First-principles data

trigonal GaPtFeO$_6$ (P$\bar{3}$1c, no. 163) was studied in r²SCAN+U, where its magnitude of the Fe spin magnetic moment with spin-orbit coupling equals 3.99 μB and its magnitude of the Pt spin magnetic moment with spin-orbit coupling equals 0.29 μB.
MnWO3F2 (No. 63) was studied in r²SCAN+U, where its magnitude of the Mn spin magnetic moment with spin-orbit coupling equals 4.17 μB.
tetragonal Au$_4$TiZr (P4/mmm, no. 123) was studied in r²SCAN, where its magnitude of the Zr spin magnetic moment with spin-orbit coupling equals 0.20 μB, its magnitude of the Ti spin magnetic moment with spin-orbit coupling equals 0.64 μB and its total spin moment (SOC included) equals 0.40 μB per formula unit.
hexagonal NiIBr (P6$_3$mc, no. 186) was studied in r²SCAN+U+rVV10, where its magnitude of the Ni spin magnetic moment with spin-orbit coupling equals 1.56 μB and its magnitude of the I spin magnetic moment with spin-orbit coupling equals 0.17 μB.
Within r²SCAN+rVV10, monoclinic PuFeKS$_3$ (P2$_1$/m, no. 11) is found to have a magnitude of the Fe spin magnetic moment with spin-orbit coupling of 3.21 μB, a magnitude of the Pu spin magnetic moment with spin-orbit coupling of 4.39 μB and a magnitude of the S spin magnetic moment with spin-orbit coupling of 0.12 μB.
orthorhombic PtRhCoHf (Pmmm, no. 47) was studied in r²SCAN, where its magnitude of the Co spin magnetic moment with spin-orbit coupling equals 1.78 μB, its magnitude of the Rh spin magnetic moment with spin-orbit coupling equals 0.28 μB and its total spin moment (SOC included) equals 1.72 μB per formula unit.
Within r²SCAN+U, CrPaTiO6 (P-31c) is found to have a magnitude of the Cr spin magnetic moment with spin-orbit coupling of 2.52 μB and a total spin moment (SOC included) of 3.00 μB per formula unit.
tetragonal Ga$_2$CuIr$_4$Mn (P4/mmm, no. 123) was studied in r²SCAN, where its magnitude of the Mn spin magnetic moment with spin-orbit coupling equals 3.60 μB.
Within r²SCAN, tetragonal LaCmV$_2$O$_8$ (I$\bar{4}$m2, no. 119) is found to have a size of the spin moment μ$_S$ per curium atom with spin-orbit interaction included of 6.30 μB and a total spin moment (SOC included) of 6.83 μB per formula unit.
Within r²SCAN, monoclinic K$_5$TeO$_6$ (C2/m, no. 12) is found to have a magnitude of the O spin magnetic moment with spin-orbit coupling of 0.15 μB and a total spin moment (SOC included) of 1.00 μB per formula unit.
Within r²SCAN, Bi6ZrO12 (R-3) is found to have a magnitude of the O spin magnetic moment with spin-orbit coupling of 0.13 μB and a total spin moment (SOC included) of 1.93 μB per formula unit.
tetragonal IrFe$_4$MnSi$_2$ (P$\bar{4}$m2, no. 115) was studied in r²SCAN, where its magnitude of the Mn spin magnetic moment with spin-orbit coupling equals 2.60 μB and its total spin moment (SOC included) equals 12.01 μB per formula unit.